Computed values

HSE06 (partly with r2SCAN force constants) + T-matrix and Boltzmann transport gives Sn_{Si} in 3C-carborundum (uncharged defects, concentration 1×10^20 cm^-3) (remark: the same calculation in r2SCAN missed its lab check; may not be converged in the phonon mesh; from a small supercell, whose images affect the defect strongly) a 200 K lattice thermal conductivity of 279 W/(m·K), a 400 K lattice thermal conductivity of 175 W/(m·K) and a 600 K lattice thermal conductivity of 127 W/(m·K).